Simulation summary

At the r2SCAN level, a random substitutional alloy of Fe0.75Ru0.25Al6 (space group #63) shows a volume of 15 Å³ per atom.
According to r²SCAN+U, Sr2NiO4 (space group #227) has a volume of 15 Å³ per atom.
At the r2SCAN level, Mg2Te3O8 (space group #15) shows a volume of 15 Å³ per atom.
At the r²SCAN+rVV10 level, a random alloy of Ge0.875Pb0.125Se (space group Pnma) shows a volume of 24 Å³ per atom.